Calculated properties

At the PBEsol on rescaled r2SCAN geometries level, the bound H–vacancy pair, with the vacancy on the Zr site, in zirconium mononitride (ZrN) (Fm-3m, #225) (Zr vacancy creation plus H insertion beside 1 N, chemical potentials set by H2 gas and pure zirconium) (remark: not checked against measurements) shows a solution energy E_sol excluding zero-point energy of 3.76 eV and a solution energy including r2SCAN zero-point energy of 3.91 eV.
According to scalar-relativistic Hartree-Fock, a single gas-phase pair of neutral Ag and Os atoms (lowest state found, impact parameter b = 0, vs. E_cm) (remark: not checked against measurements) has a minimum internuclear distance at a collision energy of 300 eV of 0.971 Å, a minimum internuclear distance at a collision energy of 1000 eV of 0.737 Å and a minimum internuclear distance at a collision energy of 3000 eV of 0.542 Å.
At the ωB97X-D3(BJ) level, gaseous Si(tBu)Cl3⁻ (doublet, anion of: (tert-butyl)trichlorosilane) shows a zero-point energy correction of 3.441 eV.
According to ωB97M-V/SMD//B3LYP-D4 with no outer waters, the aqueous conversion of [VOF(H2O)4]⁺ (distorted octahedral, doublet) to [VOF(H2O)3]⁺ (square pyramidal, doublet) (reaction balanced with liquid water) (remark: not checked against measurements) has a standard free energy change ΔG° at 25 °C of 9.5 kJ mol⁻¹.
At the r2SCAN+rVV10 with HSE06 band edges level, F substituting for Se (FSe) in arsenic(III) selenide (As2Se3) (C2/m, #12) (Wyckoff position 4i, 3-fold coordinated by As, average bond length 2.64 Å) (remark: this method missed its lab check) shows a (-1/+1) transition level above the valence band of 0.60 eV and a (-1/+1) transition level below the conduction band of 0.46 eV.
At the transition-state theory on r2SCAN+rVV10 level, the reaction CoCp2 → Co(C5H5)* + C5H5* (CoCp2 = bis(cyclopentadienyl)cobalt) at a full inhibitor layer of butanethiol (bound by BuSH → C4H9S* + ½ H2; 6.1 per nm²), less one molecule per cell, on bare Cu(111) (1.48 nm² cell, gas at 10 Pa) (remark: not checked against measurements; a surface atom is drawn up, over an unknown barrier; from a constrained structure, not a true saddle; the final products' energy is unknown; with estimated vibrations) shows a log10(r_net / s⁻¹) per site at 150 °C, competing reactions neglected of -38.4, a log10(r_net / s⁻¹) per site at 250 °C, competing reactions neglected of -31.0 and a log10(r_net / s⁻¹) per site at 350 °C, competing reactions neglected of -26.0.
According to ωB97M-V/SMD//B3LYP-D4, the aqueous cleavage of the Si-O bond of SiF3-OSi(OH)F2 (a cluster model of SiO2) by HF with H3O⁺ (3 further explicit waters, etchant at 1 mol/L, its parts already together, associative path) (remark: this method missed its lab check) has a Δ‡G at 25 °C (greatest increase from the reactants or any preceding local minimum) of 40.4 kJ mol⁻¹ and a log10 of the per-bond transition state theory rate in s⁻¹ at 25 °C with 1 M preformed etchant complex of 5.7.
At the HSE06 on r2SCAN geometries level, an In atom (bonded to 5 O at 2.10 to 2.27 Å) in a-InGaZnO (In:Ga:Zn = 3:1:1) (undefected host, quenched structure no. 3) (remark: such values missed their lab check, which had only other elements; a learned potential made the glass) shows a ¹¹⁵In NMR quadrupolar coupling parameter C_Q of 195 MHz.
At the PBEsol (partly with r2SCAN force constants) + T-matrix and Boltzmann transport level, a La substitutional (LaC) in carbon (C) (Fd-3m, #227) (charge state +1, free-carrier scattering neglected, defect concentration 1 × 10²⁰ cm⁻³) (remark: the same calculation in r2SCAN missed its lab check on dopants that give free carriers; from a small supercell, whose images affect the defect strongly) shows an average phonon-defect scattering rate at 4 THz of 29 ns⁻¹, an average phonon-defect scattering rate at 6 THz of 250 ns⁻¹, an average phonon-defect scattering rate at 8 THz of 230 ns⁻¹, an average phonon-defect scattering rate at 12 THz of 72 ns⁻¹, an average phonon-defect scattering rate at 16 THz of 150 ns⁻¹ and an average phonon-defect scattering rate at 24 THz of 170 ns⁻¹.
According to HSE06-D3(BJ)//r2SCAN+rVV10, the reaction Si* + F* + SiCl4(g) → SiCl* + SiFCl3(g) at a top Si atom (originally bonded to 3 O and 1 F) on amorphous SiO2 with 4.1×10¹⁴ F atoms/cm² (cell area 1.45 nm²) (remark: not checked against measurements; one patch of a glass that a learned potential made) has an energy change on ligand uptake of 0.03 eV.
At the optB86b-vdW on r2SCAN geometries level, Al diffusion by exchange with a vacancy in diniobium nitride (Nb2N) (P-31m, #162) (Nb-substitutional, in a pair with V_Nb, rich limits at Δμ_i = 0 or zero vacancy formation energy, whichever is reached first, without other compounds) (remark: the same calculation in r2SCAN missed its lab check; diffusion in real samples may be far faster) shows an E_a for diffusion, equilibrium c_v, Nb-rich of 5.98 eV and an E_a for diffusion, equilibrium c_v, N-rich of 4.40 eV.
At the ωB97M-V/C-PCM//B3LYP-D4 level, the aqueous cleavage of the Si-N bond of Si(NH2)F2-NHSiH3 (a cluster model of silicon nitride) by acid hydrolysis with H3O⁺ (3 further explicit waters, etchant at 1 mol/L, associative path) (remark: this method missed its lab check) shows a ΔG_RC relative to isolated reactants (T = 25 °C) of 25.3 kJ mol⁻¹, a free energy of the Si–O bond-forming transition state TS1 relative to the isolated reactants at 25 °C of 34.5 kJ mol⁻¹, a ΔG(INT1, adduct) at 25 °C relative to separated reactants of -8.7 kJ mol⁻¹, a G(INT2, adduct) − G(separated reactants) at 25 °C of -1.2 kJ mol⁻¹, a relative free energy of TS3 (2 H transfers, 25 °C, isolated reactants = 0) of 2.8 kJ mol⁻¹ and a ΔG(INT3, adduct) vs. separated reactants at 25 °C of -40.8 kJ mol⁻¹.
According to DFT-r2SCAN, an O atom (neighbours Ga at 1.83 Å (which has 4 O), Ga at 1.93 Å (5 O), Ga at 1.96 Å (4 O); 1.99 Å from the defect) at an O vacancy (charge +1; the missing O was bonded to 3 Ga; nearest metals Ga at 1.6 Å, Ga at 1.9 Å, Ga at 2.3 Å, Ga at 3.0 Å and Ga at 3.7 Å) in amorphous Ga2O3 (remark: not checked against measurements; a learned potential made the glass; this form is never the stable one in HSE06) has a ¹⁷O a_iso of -66.3 MHz, a smallest-magnitude ¹⁷O A-tensor principal component of -56.2 MHz, a principal ¹⁷O hyperfine coupling constant of intermediate magnitude of -56.6 MHz and a principal value of A(¹⁷O) with the largest magnitude of -86.2 MHz.
According to B2GP-PLYP-D3(BJ)//ωB97X-D3(BJ), the gas-phase dissociation Ge(NMe2)3 → Ge(NMe2)2 + NMe2 (remark: not checked against measurements) has a BDE at 0 K of 1.08 eV.
At the scalar-relativistic PBE0 level, a single gas-phase pair of neutral Mn and Hg atoms (lowest state found, impact parameter b = 0, vs. E_cm) (remark: not checked against measurements) shows a minimum internuclear distance at a collision energy of 1 eV of 2.314 Å, a minimum internuclear distance at a collision energy of 3 eV of 2.044 Å, a minimum internuclear distance at a collision energy of 10 eV of 1.732 Å, a minimum internuclear distance at a collision energy of 30 eV of 1.444 Å, a minimum internuclear distance at a collision energy of 100 eV of 1.129 Å and a minimum internuclear distance at a collision energy of 300 eV of 0.879 Å.
At the DD-r2SCAN + one-dimensional multiphonon theory with HSE06 coupling level, the O interstitial (O_i) in 4H-silicon carbide (M_tot = 1 μ_B at q = -1, M_tot = 0 μ_B at q = -2, metastable state at q = -1) (remark: one charge is never the lowest (negative U); the carrier changes its orbital on the way; from an extrapolated curve; near or past the s-wave limit, so it only shows fast capture; such values missed their lab check badly, and real capture can be far faster) shows a direct nonradiative multiphonon hole capture cross section at T = 300 K, initial charge state -2 of 1.3e-13 cm².